According to r2SCAN+U, triclinic SrCo(PO4)2 (P-1) has a mean Bader charge (Sr) of 1.73 e, a mean Bader charge (Co) of 1.77 e, a mean Bader charge (P) of 3.86 e and a mean Bader charge (O) of -1.40 e.